Formula & Space group & System & Theory & Remark & Result \\
\hline
alpha-quartz SiO2 & P3221 & Cu on Si's site, charge +1, spin 2, about C2 symmetry, nucleus: O with 2 Si at 1.61 to 1.62 Å, 4.01 Å from the atom with the most spin, mean of 2 alike & PBEsol on HSE06 geometries & a lower, rearranged state exists & ¹⁷O isotropic hyperfine coupling constant -0.04 MHz; uniaxial hyperfine constant b of the oxygen-17 nucleus (A∥ = a + 2b) -1.59 MHz; ¹⁷O CQ -4.88 MHz; site spin magnetisation (Voronoi-cell integration) 0.043 electrons \\
low-density a-InGaZnO4 model with ρ = 5.24 g·cm⁻³ & - & In atom (neighbours O at 2.10, 2.12, 2.20 and 2.33 Å; nearest metal Zn at 3.15 Å; 2.35 Å from the defect) with the most spin in its sphere at an O vacancy holding one H (charge 0; as H on metal; the missing O was bonded to 1 In, 1 Ga and 1 Zn; nearest metals Ga at 1.9 Å, Zn at 2.3 Å, In at 2.3 Å, Zn at 2.7 Å and In at 3.2 Å) & LAK on r2SCAN geometries & not checked against measurements; a learned potential made the glass; it may ionize in a larger cell; the isotropic part lacks core polarization; this form is never the stable one in HSE06 & Fermi contact term for ¹¹⁵In 7016 MHz; A_min(¹¹⁵In) (hyperfine principal value of smallest magnitude) 6923 MHz; A_mid(¹¹⁵In) (hyperfine principal value of intermediate magnitude) 6934 MHz; largest-magnitude principal value of the ¹¹⁵In hyperfine tensor 7192 MHz \\